crystal & symmetry & theory & refractive index n (λ → ∞) & ε∞ & refractive index at a wavelength of 589 nm & static electronic birefringence & birefringence (λ = 589 nm) & direct absorption edge (α = 1 μm⁻¹) [eV] \\
\hline
Cu₂GeSe₂S & Cmc2₁ & r2SCAN shifted to the HSE06 gap & 3.28 & 10.8 & 3.01 & 0.175 & 0.398 & 1.01 \\
rubidium potassium platinum selenide (RbKPtSe₂) & Imm2 & r2SCAN+rVV10 shifted to the HSE06 gap & 2.36 & 5.58 & 2.56 & 0.658 & 0.871 & 2.74 \\